Computed values

cubic antiperovskite Ba₃SnO, ε_biax = +1.5% in the (001) plane | WC | energy relative to the unstrained cell 3.748 meV/atom | mean in-plane stress, positive in tension 1.242 GPa
Ge₂Bi₂S₅ (P3̄m1), ε_biax = -1.2% in the (0001) plane | DFT-LDA | energy relative to the unstrained cell 2.450 meV/atom | mean in-plane stress, positive in tension -1.433 GPa
Rh3Co13 (Cmm2), -1% biaxial strain in the (010) plane | SevenNet-0 (machine-learned potential) | energy relative to the unstrained cell 2.654 meV/atom | mean in-plane stress, positive in tension -3.837 GPa
Ti₂Cu₃ (I4/mmm), ε_biax = +0.5% in the (001) plane | EAM (force field) | energy relative to the unstrained cell 0.065 meV/atom | mean in-plane stress, positive in tension 0.229 GPa
Sc9Al3O2 (P-3m1), -2.4% uniaxial strain along [11-20] | DFT (PBEsol) | energy relative to the unstrained cell 5.045 meV/atom | uniaxial stress, positive in tension -3.841 GPa
PtIn₂GeO₆ (R3), +3.6% axial strain along [0001] at fixed cross-section | DFT-LDA | energy relative to the unstrained cell 8.986 meV/atom | uniaxial stress, positive in tension 6.859 GPa
Ge₇C (Pmm2), ε_biax = +3% in the (010) plane | PET-OMat-S (machine-learned potential) | energy relative to the unstrained cell 17.11 meV/atom | mean in-plane stress, positive in tension 4.179 GPa
Co₃GaAl₂In (C2/m), ε_biax = -3% in the (001) plane | PET-OMat-S (machine-learned potential) | energy relative to the unstrained cell 24.17 meV/atom | mean in-plane stress, positive in tension -9.788 GPa
NaAuO₂ (Cmcm), uniaxial [010] strain of +3% | DFT (PBEsol) | energy relative to the unstrained cell 3.873 meV/atom | uniaxial stress, positive in tension 2.902 GPa
SrCuMnGe₂ (I4̄m2), uniaxial [001] strain of +1% | MACE-MPA-0 (machine-learned potential) | energy relative to the unstrained cell 0.364 meV/atom | uniaxial stress, positive in tension 0.595 GPa
Mg2ZrTiO6 (R3), +2.4% biaxial strain in the (11-20) plane | CHGNet 0.3.0 (machine-learned potential) | energy relative to the unstrained cell 7.866 meV/atom | mean in-plane stress, positive in tension 4.555 GPa
CaTiP₂O₈ (C2/m), ε_biax = +3.6% in the (100) plane | DFT (PBEsol) (remark: doubtful: two programs disagree under PBEsol) | energy relative to the unstrained cell 16.66 meV/atom
YBO₂Se (Cmc2₁), +2.4% axial strain along [010] at fixed cross-section | r2SCAN meta-GGA | energy relative to the unstrained cell 2.138 meV/atom | uniaxial stress, positive in tension 1.698 GPa
Zr8Co2N (C2/m), +2.4% uniaxial strain along [010] | r2SCAN meta-GGA | energy relative to the unstrained cell 4.975 meV/atom | uniaxial stress, positive in tension 3.690 GPa
GeBi6Te10 (R-3m), -3.6% biaxial strain in the (0001) plane | r2SCAN+D3(BJ) | energy relative to the unstrained cell 21.08 meV/atom | mean in-plane stress, positive in tension -2.859 GPa
ScCuAl₄Ge₂ (R3̄m), +2.4% [0001]/[112̄0] shear strain | PET-MAD-S 1.6 (machine-learned potential) | energy relative to the unstrained cell 1.485 meV/atom | shear stress 1.111 GPa
3R-InSe, uniaxial [11̄00] strain of -1% | rev-vdW-DF2 | energy relative to the unstrained cell 0.491 meV/atom | uniaxial stress, positive in tension -0.517 GPa
InAlO3 (R3c), -1% biaxial strain in the (10-10) plane | MACE-MPA-0+D3(BJ) (machine-learned potential) | energy relative to the unstrained cell 1.932 meV/atom | mean in-plane stress, positive in tension -3.027 GPa
HgZnSe2 (Cm), +0.75% uniaxial strain along [11-20] | DFT (PBEsol) (remark: doubtful: it relaxed to a cell whose proportions differ from the given one's by over 8%) | energy relative to the unstrained cell 0.206 meV/atom | uniaxial stress, positive in tension 0.377 GPa
Ba₂MgBi₂ (Cmc2₁), -2.4% axial strain along [010] at fixed cross-section | PET-OMat-S (machine-learned potential) | energy relative to the unstrained cell 3.127 meV/atom | uniaxial stress, positive in tension -1.030 GPa
Hf₄SnS₇Se₃ (P3m1), uniaxial [112̄0] strain of +0.8% | rev-vdW-DF2 | energy relative to the unstrained cell 0.520 meV/atom | uniaxial stress, positive in tension 0.972 GPa
L12 PdCu₃, uniaxial [001] strain of +2% | PET-OMAD-S (machine-learned potential) | energy relative to the unstrained cell 1.344 meV/atom | uniaxial stress, positive in tension 1.829 GPa
Sn₂Ta₂O₇ (C2/m), ε_biax = +1% in the (001) plane | PET-OMat-S (machine-learned potential) | energy relative to the unstrained cell 1.168 meV/atom | mean in-plane stress, positive in tension 1.294 GPa
CsCl-type CsBr (Pm-3m), -2.4% biaxial strain in the (110) plane, other dimensions held | DFT (PBEsol) | energy relative to the unstrained cell 6.038 meV/atom | mean in-plane stress, positive in tension -1.086 GPa